gas-phase GaF₃(CO) fragmentation yielding GaF₃ and CO
functional: ωB97M-V//ωB97X-D3(BJ)
remark: not checked against measurements
bond cleavage energy at 0 K: 0.48 eV

bare Cu(111) surface, reaction NMe3 → C3H8N* + H* (by C-H scission; NMe3 = trimethylamine), 0.88 nm² surface unit cell
functional: rev-vdW-DF2//r2SCAN+rVV10
remark: not checked against measurements
ΔE_rxn (separated reactants → adsorbed products, surface annealed): 0.06 eV

wurtzite GaN, Cu on the Ga site, charge +1, spin 3/2, about C3v symmetry, nucleus: Cu with 4 N at 1.96 Å, part of the defect and with the most spin
functional: HSE06 hybrid DFT
Voronoi atomic spin population ρ: 0.846 electrons
integrated s spin density inside the atomic PAW sphere: -0.020 electrons
p-orbital spin population in the atom's PAW sphere: 0.056 electrons
d contribution to the site's PAW-sphere spin magnetisation: 0.773 electrons

SiF3CH3 adsorbed on Si-terminated TaSi2(10-12)
functional: optB88-vdW//rev-vdW-DF2
remark: the same calculation in rev-vdW-DF2 missed its lab check
adsorption energy (negative values indicate binding): -0.40 eV
formation energy relative to CH₄(g), SiH₄(g), HF(g) and H₂(g): -4.43 eV

interstitial O at the coincidence interface of Si-terminated CoSi2(111) with two sheets of graphene, 1 solute atom/1.10 nm², supercell matching 3:7 surface cells, rotation θ = 10.9°, ε(graphene) = 0.1%, 0.1%
functional: RPBE+D4
remark: the same calculation in r2SCAN missed its lab check; an idealized interface, with no sites tried inside the graphene
change in ideal cleavage energy per impurity atom with the impurity staying on graphene (Rice–Wang, negative if weakening): 3.52 eV

amorphous phase of In-Ga-Zn-O with 1:3:2 cation stoichiometry, Ga atom (bonded to 4 O; to 5 O without the defect; 2.20 Å from the defect) at an O vacancy holding one H (charge -1; as H on metal; the missing O was bonded to 3 Ga and 1 Zn; nearest metals Ga at 2.0 Å, Ga at 2.2 Å, Ga at 2.4 Å, Zn at 2.4 Å and Ga at 3.0 Å)
functional: r2SCAN meta-GGA
remark: not checked against measurements; a learned potential made the glass; it may ionize in a larger cell; metals trap two of the electrons, and in HSE06 such forms are almost never as stable as charge +1; includes a lasting rearrangement of the glass; without the cell's charged background, about 0.2 eV higher per unit of positive charge; with the core hole its sign may differ
Ga 1s XPS binding energy shift (initial-state approximation) referenced to the mean of all Ga sites in the defect-free film: 0.36 eV
Ga 1s binding energy shift without final-state effects, relative to the same atom in the absence of the defect: 0.36 eV

Ti-substituted Hf₀.₅Zr₀.₅O₂ (monoclinic, P21/c) with a Ti cation fraction of 6.25%, lattice-matched to the polar phase's (001) plane under +1% biaxial strain, own minimum-energy orientation, cation disorder from a single Hf₁₅Zr₁₅Ti₂O₆₄ SQS
functional: r2SCAN+rVV10
ECN(O): 3.4
average bond length l_av of O: 2.133 Å

reaction Ru(C2H5)Cp(CO)2* + H* → Ru(C2H5)(CO)2* + CpH* on Ru(10-15)
functional: r2SCAN+rVV10//rev-vdW-DF2
remark: this method puts whole depositions too far uphill
reaction energy for separately adsorbed reactants and products: -1.54 eV

beta-Si₃N₄, Ti on the Si site, charge -1, spin 1/2, about Cs symmetry, nucleus: Ti with 4 N at 1.93 to 1.99 Å, part of the defect and with the most spin
functional: PBEsol on HSE06 geometries
Voronoi atomic spin population ρ: 0.738 electrons

GaN(0001)–Al₂SiO₅ interface structure, Al atom (bonded to 5 O at 1.75 to 2.06 Å; 4.5 Å into the amorphous Al2SiO5 from the interface at the Ga face (0001) of GaN) in a stack
functional: HSE06 hybrid DFT
remark: one small model of the interface
ground-state intrinsic atomic orbital (IAO) charge on the aluminum atom: 1.35 e

amorphous phase of In-Ga-Zn-O with 1:2:1 cation stoichiometry, Ga atom (neighbours O at 1.82, 1.85 and 1.86 Å; H at 1.65 Å; nearest metal Ga at 2.98 Å; 1.65 Å from the defect) at an O vacancy holding one H (charge +1; as H on metal; the missing O was bonded to 1 In and 2 Ga; nearest metals Ga at 1.8 Å, In at 1.9 Å, Ga at 2.2 Å, Ga at 3.6 Å and Ga at 3.7 Å)
functional: r2SCAN meta-GGA
remark: not checked against measurements; a learned potential made the glass; includes a lasting rearrangement of the glass; without the cell's charged background, about 0.2 eV higher per unit of positive charge; with the core hole its sign may differ
Ga 1s XPS binding energy shift (initial-state approximation) referenced to the mean of all Ga sites in the defect-free film: 0.26 eV
Ga 1s binding energy shift without final-state effects, relative to the same atom in the absence of the defect: 0.15 eV

C₂H₄ adsorbed on Ir(211), 1.09 nm² surface supercell
functional: rev-vdW-DF2
remark: a forced packing, past saturation
mean energy of adsorption per adsorbed species at 7.3 nm⁻² (more negative = stronger binding, zero = unbound): -1.01 eV
mean energy of adsorption per adsorbed species at 8.2 nm⁻² (more negative = stronger binding, zero = unbound): -0.54 eV

α-quartz SiO₂, Mg–vacancy defect pair (Mg_Si–V_O), charge -1, spin 1/2, about C1 symmetry, nucleus: O with 2 Si at 1.61 Å, 1.61 Å from the atom with the most spin
functional: r2SCAN on HSE06 geometries
remark: in a test radical the isotropic part was over 25% off the all-electron value
¹⁷O isotropic hyperfine coupling constant: -82.5 MHz
uniaxial hyperfine constant b of the oxygen-17 nucleus (A∥ = a + 2b): -8.27 MHz

reaction Mo(PhEt)2* → Mo(PhEt)* + PhEt* on Mo(110) precovered with 4.6 H per nm², 1.75 nm² cell, PhEt: ethylbenzene
functional: harmonic transition-state theory on rev-vdW-DF2
remark: this method missed its lab check on clean surfaces' barriers; the path may rise further; only an estimate, as no saddle converged; may be too fast, as any rise to the separated fragments isn't counted
lg(k_fwd/s⁻¹) at 200 °C: 0.8
lg(k_fwd/s⁻¹) at 300 °C: 2.7
lg(k_fwd/s⁻¹) at 400 °C: 4.1

Mg_In in free-standing monolayer InSe
functional: dielectric-dependent range-separated hybrid r2SCAN
largest stable q (signed): 1 e
most negative stable charge state: -1 e

Mo at the Ru(0001)/β-Si₃N₄(0001) coincidence interface, area per solute 1.58 nm², supercell with 25:3 surface cells, rotation angle 30°, in-plane strains in Si₃N₄ of 2.6% and 2.6%
functional: RPBE
remark: the same calculation in r2SCAN missed its lab check; an idealized interface, with no sites tried inside the Si3N4; includes a transfer of charge that parted faces wouldn't have
Rice-Wang strengthening energy per solute atom (positive = strengthening, negative = embrittling), solute remaining on the Si₃N₄ surface: 2.65 eV